Computed values

compound & space group & case & functional & remark & result \\
\hline
Cu2O, doped with 10^15.1 cm⁻³ Li, grown at 700 °C with anion share 1 & - & - & VASP (PBEsol) & - & acceptor binding energy 0.145 eV \\
GaAs doped to 10^16.1 cm⁻³ with zinc, grown at 750 °C in 10^−1 bar of hydrogen with the anion chemical potential a fraction 0.2 of the way from the anion-poor to the anion-rich limit, and subsequently annealed at 400 °C & - & - & VASP (PBEsol) & in holes, at the solubility limit & log10 of the maximum achievable doping in cm⁻³ 20.25 \\
Sn in Al28Ga19B1N48 & - & - & our DFT code (r2SCAN, Freysoldt) & - & depth of the thermodynamic transition level ε(+/−) -0.183 eV; U parameter of the defect centre 0.461 eV; optical ionization energy 0.746 eV \\
rhombohedral Li$_2$Ce$_4$N$_4$S$_3$ & R3m & - & HSE06 & - & computed direct band gap 2.16 eV \\
B2CPt2Sm & I4/mmm & - & r2SCAN & 4f moments left out & magnetic moment per atom 0.00 μB per atom \\
monoclinic MgZrSb$_2$O$_8$ & P2 & - & r2SCAN & - & magnetic moment per atom 0.00 μB per atom \\
rhombohedral Tl$_2$CuRhCl$_6$ & R3 & element: Cu, temperature: 600, vacancies: 0 & PET-MAD corrected by r2SCAN+rVV10, by classical dynamics & - & log₁₀ of the 600 K Cu self-diffusivity D* (defect-free lattice, may be an upper limit) -4.90 log₁₀ of cm²/s; log₁₀ σ_Cu (ionic, 600 K, perfect crystal, MD with DFT-corrected potential, value or upper limit) -0.73 S/cm; Cu diffusion activation energy E$_a$ (pristine crystal, MD with a DFT-corrected MLIP) 0.17 eV \\
1700 °C-grown diamond (C) B-doped to 10^19 cm⁻³ & - & - & our DFT code (r2SCAN) & an upper limit & common logarithm of the compensating charge per cubic centimetre 12 \\
hexagonal RaO (radium oxide) & P6$_3$/mmc & - & r2SCAN & - & atomic volume 22.7 A^3/atom \\
monoclinic Mo$_2$As$_3$ & C2/m & - & r2SCAN & - & volumetric mass density 7.93 g cm⁻³; energy relative to the most stable decomposition products -18 meV per atom; atomization energy per atom 4.27 eV/atom; density of states at the Fermi level 0.36 per eV per atom \\
29 nm of Si with 5×10²⁰ cm⁻³ P on 3×10¹⁷ cm⁻³ Ga, after 0.0043 s at 1250 °C & - & - & VASP (r2SCAN) with the Fermi model & - & junction movement during drive-in 16.9 nm; sheet resistivity 143 Ω/sq; dopant profile abruptness at the junction 1.38 nm/decade; active surface doping concentration 32.3 10¹⁹ cm⁻³ \\
LuBiO4 & P2/m & - & r2SCAN+rVV10 & - & magnetic moment per atom 0.00 μB per atom \\
trigonal Ag$_2$ZrCl$_6$ & P$\bar{3}$1m & - & r2SCAN+rVV10 & - & heat of formation -1.49 eV/atom \\
hexagonal Y$_2$Al$_5$C$_5$ & P$\bar{6}$m2 & - & r2SCAN & - & magnetic moment per atom 0.00 μB per atom \\
tetragonal Hf$_2$Bi & I4/mmm & (001) facet & r2SCAN+rVV10 & - & surface energy γ 0.90 J m⁻² \\
PbZn4Sn3O12 & R3c & - & r2SCAN+rVV10 & - & atomic volume 11.4 A^3/atom \\